formula, space group, case, method, result
orthorhombic ordered Si0.5Ge0.5, No. 51, external pressure of 3 GPa, DFT (PBEsol), calculated smallest direct gap 0.443 eV
cubic Mg3Sb2P4, No. 215, biaxially strained by +3.6% in the (001) plane, DFT (PBE), calculated band gap 0.00 eV
hexagonal HgGaSeTe, No. 187, in the InGaSeTe lattice, AM05, calculated band gap 0.00 eV
rhombohedral Mg4MnO5, No. 166, uniaxially strained by -0.8% along [0001], PBE+U, largest spin moment on one atom 4.526 μB
monoclinic ordered Mg0.75Cd0.125Zn0.125O, No. 10, "+1.5% (010) biaxial strain, out-of-plane dimension fixed", HSE06@PBE, calculated smallest direct gap 4.219 eV
SnPbZrTiO6, Imm2, +2.4% biaxial strain in the (001) plane, optB88-vdW, calculated band gap 1.65 eV
monoclinic ordered Cd0.75Zn0.25Se, No. 8, biaxially strained by -1% in the (010) plane, SevenNet-0 (machine-learned potential), volume 28.1 Å³/atom
tetragonal Fe4Co3Pt, No. 123, -, MACE-MPA-0 (machine-learned potential), shear modulus (Hill average) 74.14 GPa; Young's modulus (Hill average) 198.4 GPa; elastic constant C11 273.9 GPa; elastic constant C12 136.2 GPa; elastic constant C13 194.0 GPa; elastic constant C33 245.1 GPa